DFT results

(100)-oriented Pt2Cu13 surface in P-1, No. 2, 10.6 Å film
functional: HSE
remark: doubtful: it includes the strain energy of another functional's geometry
surface energy: 1.53 J/m2

barium metatitanate (BaTiO3) in P21/m, No. 11, (001) facet, 12.6 Å film
functional: PET-OMat-S (machine-learned potential)
surface energy: 0.32 J/m2

PtNi2Cu3 in P-6m2, (11-20) surface, 7.7 Å film
functional: HISS
remark: doubtful: it includes the strain energy of another functional's geometry
surface energy: 0.51 J/m2

(110)-oriented MgAgBi surface in F-43m, No. 216, 16.4 Å film
functional: DFT-LDA
remark: doubtful: it includes the strain energy of another functional's geometry
surface energy: 0.69 J/m2

CsPbAs in R3m, (010) surface, 15.3 Å film
functional: r²SCAN+rVV10
surface energy: 0.43 J/m2

(110)-oriented VAgAl2 surface in P4/mmm, No. 123, 9.7 Å film
functional: vdW-DF-C09
remark: doubtful: it includes the strain energy of another functional's geometry
surface energy: 1.81 J/m2

(110)-oriented TaMnFeSn surface in F-43m, No. 216, 6.4 Å film
functional: PET-OMat-S (machine-learned potential)
surface energy: 1.82 J/m2

LiMgH3 in R-3, (11-20) surface, 5.0 Å film
functional: vdW-DF-cx
remark: doubtful: it includes the strain energy of another functional's geometry
surface energy: 0.68 J/m2

Rb2NiCl5 in I4mm, (100) surface, 14.1 Å film
functional: r²SCAN
surface energy: 0.15 J/m2

(001)-oriented V2Ru2Ga surface in Cmcm, No. 63, 8.3 Å film
functional: r²SCAN
surface energy: 2.50 J/m2

YIrGe in Pnma, (010) surface, 4.3 Å film
functional: GGA-PBEsol
surface energy: 1.57 J/m2

copper germanium selenide (Cu2GeSe3) in Cmc21, No. 36, (110) facet, 11.7 Å film
functional: SevenNet-l3i5 (machine-learned potential)
surface energy: 0.29 J/m2

HfPtNiIn in F-43m, (110) surface, 4.5 Å film
functional: MACE-MPA-0 (machine-learned potential)
surface energy: 1.12 J/m2

MgNbCo2 in Fm-3m, (110) surface, 10.6 Å film
functional: r²SCAN
surface energy: 2.14 J/m2

(11-20)-oriented Na2ScO6I surface in R-3, No. 148, 11.0 Å film
functional: r²SCAN+D3(BJ)
surface energy: 1.72 J/m2

(001)-oriented YPdGa surface in Pnma, No. 62, 7.5 Å film
functional: r²SCAN+SOC
remark: doubtful: it includes the strain energy of another functional's geometry
surface energy: 1.58 J/m2